Calculated properties

compound & system & functional & remark & result \\
\hline
a 5-layer stack of WS2 in AbA BcB CbC BcB AbA stacking & sites lettered from the bottom, anions in capitals & HSE06 on r2SCAN+rVV10 geometries & not checked against measurements & V_2 − V_1 (mean electrostatic potential at each layer's atoms, layers numbered from the bottom) -42.1 mV; V_3 − V_2 (mean electrostatic potential at each layer's atoms, layers numbered from the bottom) -0.4 mV; V_4 − V_3 (mean electrostatic potential at each layer's atoms, layers numbered from the bottom) 0.4 mV; V_5 − V_4 (mean electrostatic potential at each layer's atoms, layers numbered from the bottom) 42.2 mV \\
5-layer stack of WSe2 in AbA BcB CaC AbA CaC stacking & sites lettered from the bottom, anions in capitals & DFT-LDA & not checked against measurements & V_2 − V_1 (mean electrostatic potential at each layer's atoms, layers numbered from the bottom) -52.2 mV; V_3 − V_2 (mean electrostatic potential at each layer's atoms, layers numbered from the bottom) -65.9 mV; V_4 − V_3 (mean electrostatic potential at each layer's atoms, layers numbered from the bottom) -62.8 mV; V_5 − V_4 (mean electrostatic potential at each layer's atoms, layers numbered from the bottom) 49.5 mV \\
a 4-layer stack of H-MoTe2 in AbA CaC BcB CbC stacking & sites lettered from the bottom, anions in capitals & r2SCAN+rVV10 & not checked against measurements & V_2 − V_1 (mean electrostatic potential at each layer's atoms, layers numbered from the bottom) 57.2 mV; transferred electron density Δn from layer 1 (lower) to layer 2 (upper) -1.64 ×10¹² cm⁻²; V_3 − V_2 (mean electrostatic potential at each layer's atoms, layers numbered from the bottom) 51.9 mV; transferred electron density Δn from layer 2 (lower) to layer 3 (upper) -1.61 ×10¹² cm⁻²; V_4 − V_3 (mean electrostatic potential at each layer's atoms, layers numbered from the bottom) -5.4 mV; transferred electron density Δn from layer 3 (lower) to layer 4 (upper) 0.09 ×10¹² cm⁻² \\
AbA/BaB/AbA-stacked 3-layer MoS$_2$ & sites lettered from the bottom, anions in capitals & DFT-LDA & not checked against measurements & V_2 − V_1 (mean electrostatic potential at each layer's atoms, layers numbered from the bottom) 12.9 mV; V_3 − V_2 (mean electrostatic potential at each layer's atoms, layers numbered from the bottom) -12.9 mV \\
a 4-layer stack of MoSe2 in AbA BcB CaC AcA stacking & sites lettered from the bottom, anions in capitals & DFT-LDA & not checked against measurements & V_2 − V_1 (mean electrostatic potential at each layer's atoms, layers numbered from the bottom) -53.6 mV; V_3 − V_2 (mean electrostatic potential at each layer's atoms, layers numbered from the bottom) -67.5 mV; V_4 − V_3 (mean electrostatic potential at each layer's atoms, layers numbered from the bottom) -16.1 mV \\
5-layer stack of BN in Ab Bc Ca Bc Cb stacking & sites lettered from the bottom, anions in capitals & DFT-LDA & not checked against measurements & V_2 − V_1 (mean electrostatic potential at each layer's atoms, layers numbered from the bottom) 163.4 mV; V_3 − V_2 (mean electrostatic potential at each layer's atoms, layers numbered from the bottom) 141.9 mV; V_4 − V_3 (mean electrostatic potential at each layer's atoms, layers numbered from the bottom) -139.5 mV; V_5 − V_4 (mean electrostatic potential at each layer's atoms, layers numbered from the bottom) -19.6 mV \\